We ran PBEsol on the (111) surface plane of Fe3As in No. 221 (film thickness 8.3 Å) and found that its surface energy is 1.41 J/m2.
We ran HSE06 on the (110) surface plane of VTc in No. 221 (film thickness 6.3 Å) (remark: doubtful: it includes the strain energy of another functional's geometry) and found that its surface energy is 3.53 J/m2.
We ran N12 on the (100) surface plane of K2SnBr4 in No. 12 (film thickness 6.2 Å) (remark: doubtful: it includes the strain energy of another functional's geometry) and found that its surface energy is 0.11 J/m2.
We ran HSE06 on the (100) surface plane of Mg4Ag3 in No. 139 (film thickness 5.0 Å) (remark: doubtful: it includes the strain energy of another functional's geometry) and found that its surface energy is 0.99 J/m2.
When the (0001) surface of Nb2Mo3 in R-3m (9.2 Å film) is calculated with HSEsol (remark: doubtful: it includes the strain energy of another functional's geometry), the surface energy is 3.81 J/m2.
We ran PBEsol on the (010) surface plane of Zr2CoS4 in No. 8 (film thickness 7.2 Å) and found that its surface energy is 1.01 J/m2.
We ran PBEsol on the (100) surface of Ir5Rh4 in I4/mmm (4.0 Å film) and found that its surface energy is 2.99 J/m2.
We ran HSE06 on the (001) surface plane of Mg2NF in No. 141 (film thickness 10.0 Å) and found that its surface energy is 0.91 J/m2.
We ran WC on the (110) surface plane of Hf2TaAu in No. 123 (film thickness 11.8 Å) (remark: doubtful: it includes the strain energy of another functional's geometry) and found that its surface energy is 2.04 J/m2.
We ran r2SCAN on the (11-20) surface plane of GdPtP in No. 187 (film thickness 10.3 Å) (remark: doubtful: it includes the strain energy of another functional's geometry) and found that its surface energy is 1.48 J/m2.
When the (010) surface of Sc6Ir5Pt in Cmmm (6.6 Å film) is calculated with HISS (remark: doubtful: it includes the strain energy of another functional's geometry), the surface energy is 2.24 J/m2.
We ran r2SCAN on the (001) surface of ZrCoGe in P4/nmm (19.2 Å film) (remark: doubtful: it includes the strain energy of another functional's geometry) and found that its surface energy is 1.43 J/m2.
We ran PBEsol on the (11-20) surface plane of NiAg2Cu4 in No. 160 (film thickness 4.0 Å) and found that its surface energy is 1.58 J/m2.
We ran SevenNet-l3i5 (machine-learned potential) on the (001) surface plane of Ir2Co in No. 139 (film thickness 10.9 Å) and found that its surface energy is 2.62 J/m2.
We ran TM on the (100) surface of Mg2CdZn2Te5 in I-4m2 (6.7 Å film) (remark: doubtful: it includes the strain energy of another functional's geometry) and found that its surface energy is 0.38 J/m2.
When the (010) surface plane of Sr2GeNAs in No. 11 (film thickness 3.9 Å) is calculated with r2SCAN, the surface energy is 0.48 J/m2.
We ran r2SCAN on the (101) surface plane of Ca5PdAg4 in No. 123 (film thickness 10.6 Å) and found that its surface energy is 0.79 J/m2.
When the (100) surface plane of Pt2Au in No. 139 (film thickness 8.4 Å) is calculated with PBEsol, the surface energy is 1.91 J/m2.
We ran HSE12 on the (001) surface plane of LuSn2 in No. 63 (film thickness 8.5 Å) (remark: doubtful: it includes the strain energy of another functional's geometry) and found that its surface energy is 0.94 J/m2.
We ran HISS on the (101) surface plane of RhPd4Zn5 in No. 123 (film thickness 11.9 Å) (remark: doubtful: it includes the strain energy of another functional's geometry) and found that its surface energy is 1.80 J/m2.
When the (110) surface plane of CuAu5Sn4 in No. 79 (film thickness 5.9 Å) is calculated with r2SCAN+SOC (remark: doubtful: it includes the strain energy of another functional's geometry), the surface energy is 0.51 J/m2.
When the (100) surface plane of HfMoGe in No. 62 (film thickness 13.9 Å) is calculated with r2SCAN, the surface energy is 2.84 J/m2.
We ran r2SCAN+rVV10 on the (11-20) surface plane of La2Pt3NiIn2 in No. 156 (film thickness 9.1 Å) (remark: doubtful: it includes the strain energy of another functional's geometry) and found that its surface energy is 1.35 J/m2.
We ran r2SCAN on the (110) surface plane of Mo2RuCu in No. 99 (film thickness 4.5 Å) and found that its surface energy is 2.03 J/m2.